compound  symmetry  method  mean atomic volume [Å3/atom]
UTc2Cu intermetallic  #123  r2SCAN meta-GGA  15.4